DFT results

DFT (PBE) gives Ba substituting for Sr (site 2 of 2) in Sr3Ca2O5 (C2/m, monoclinic) (1/9 substitution) (remark: doubtful: it includes the strain energy of another functional's geometry) a substitutional energy of 0.90 eV.
DFT (PBEsol) gives Ga2AlN3 (P3m1, trigonal) a length of lattice vector a of 3.158 Å and a length of lattice vector c of 15.37 Å.
DFT (PBEsol) predicts that Ga2AlPAs2 (I-4m2) has a lowest Γ-point phonon frequency excluding acoustic modes (imaginary reported as negative) of 78.69 cm⁻¹.
DFT-LDA gives the KScO2(11-20) surface (R-3m, rhombohedral) (4.8 Å slab) a conduction band minimum below the vacuum level of 1.68 eV.
r2SCAN meta-GGA gives a (111)-oriented film of CdF2 (≈10 Å thick, F → Cl substitution at the outermost F sites) an E_vac − E_VBM of 8.57 eV.
DFT (PBEsol) predicts that Na4BrCl3 (Pm-3m, cubic) has a cell volume per atom of 22.9 Å³/atom.
DFT (PBEsol) gives the (100) surface of In4AlP4Sb (I-4) (14.0 Å film) a conduction band minimum below the vacuum level of 3.71 eV.
DFT (PBEsol) predicts that a neutral Te vacancy (next to 2 In and 4 Li) in LiInTe2 (P4/mmm) (32-atom cell, from the pure elements) has an E_form of -0.01 eV.